WC run on CsRbCu2F6 in #97 (remark: doubtful: it includes the strain energy of another functional's geometry) finished: CsCuF3–RbCuF3 mixing energy (I4/mcm endmembers as reference) = 7.226 meV/atom